formula; space group; experimental value; method; result
Ti2TaNbRu8Al4; I4/mmm; -; GGA-PBE; "mass density 9.248 g/cc; ⟨d_NN⟩ 2.652 angstrom; lattice parameter a 6.137 angstrom; unit-cell parameter c 12.26 angstrom; average distance between Ta and its 8 nearest neighbours 2.665 angstrom; average distance between Nb and its 8 nearest neighbours 2.665 angstrom"
barium tin lead oxide Ba2SnPbO6; I4/m; -; GGA-PBEsol; "mass density 7.794 g/cc; ⟨d_NN⟩ 2.215 angstrom; lattice parameter a 5.904 angstrom; unit-cell parameter c 8.516 angstrom; average distance between Pb and its 6 nearest neighbours 2.171 angstrom; average distance between Sn and its 6 nearest neighbours 2.072 angstrom"
VW2SiGe5; Cm; -; GGA-PBEsol; "mass density 10.36 g/cc; ⟨d_NN⟩ 2.615 angstrom; lattice parameter a 12.29 angstrom; b 4.618 angstrom; unit-cell parameter c 4.670 angstrom; angle β between the conventional lattice vectors a and c 101.6 °"
ScYO3; C2/m; ScYO3 (perovskite, Pnma): density 4.931 g/cm³ (from unit-cell volume); GGA-PBEsol; "mass density 4.976 g/cc; ⟨d_NN⟩ 2.121 angstrom; lattice parameter a 12.75 angstrom; b 3.546 angstrom; unit-cell parameter c 6.031 angstrom; angle β between the conventional lattice vectors a and c 117.1 °"